Computed values

Si(001) surface with a 2×1 surface unit cell and Br termination, neutral Sn atom on Si's site, 2.36 nm² cell / r2SCAN+rVV10 / average bond length between Sn in the outermost atomic layer and its host neighbors 2.59 Å / mean Sn–host bond length d_avg at a site in the second atomic layer 2.55 Å / mean host–Sn bond length for substitutional Sn in the third atomic layer between the dimer rows 2.54 Å / ⟨d(Sn–host)⟩, layer 3, under a dimer row 2.54 Å / mean bond length of Sn to its host neighbors in the fourth layer, inter-row site 2.55 Å / average Sn–host bond length, fourth atomic layer, beneath a dimer row 2.51 Å